First-principles data

According to harmonic transition-state theory on rev-vdW-DF2, SiH3CH3* → SiH2CH3* + H* on Si-terminated tetragonal WSi2(112) with 14.5 preadsorbed Si atoms/nm² (simulation cell of 1.24 nm² in the surface plane) (remark: this method missed its lab check on clean surfaces' barriers; the surface itself rearranges; the layer rearranges into a lower form than its reference; the search may have missed a lower arrangement of the layer) has a log10 of the reactive sticking probability at 300 °C of -1.9. At the LC-ωPBE-D3(BJ)/SMD//B3LYP-D4 level, OH⁻ cleavage of Si-C in SiF3-CH2NH2(aq), a cluster model of a low-κ film as made or after plasma (with 3 extra explicit water molecules and 1 M etchant, via an associative route) (remark: this method missed its lab check) shows an activation free energy at 25 °C (largest rise from the reactants or any earlier minimum) of 118.0 kJ/mol and a log10 k (Eyring, per bond, k in s⁻¹, 25 °C, 1 M etchant) of -7.9. According to r²SCAN+rVV10, Sn at the coincidence interface of Cu(111) with two sheets of 2H-MoS2 (area per solute 1.04 nm², supercell with 19:12 surface cells, rotation angle 6.6°, in-plane strains in MoS2 of -0.2% and -0.2%) (remark: the same calculation in r2SCAN missed its lab check; an idealized interface, with no sites tried inside the MoS2; includes a transfer of charge that parted faces wouldn't have) has an effect of solute on work of separation, per solute atom, Rice-Wang (positive = cohesion-enhancing, negative = embrittling), MoS2-side fracture surface carrying the solute of 1.79 eV and a segregation-induced change in W_sep per unit area (solute staying on the MoS2 fracture surface) of 0.28 J/m². According to RPBE//rev-vdW-DF2, the reaction SiH3CH3* → SiH2CH3* + H* on Co/Si-terminated CoSi(100) precovered with 6.8 CH3 per nm² (1.17 nm² cell) (remark: not checked against measurements; the layer rearranges into a higher form than its reference, and a lower one may exist) has an energy of reaction with all species adsorbed separately of -0.21 eV.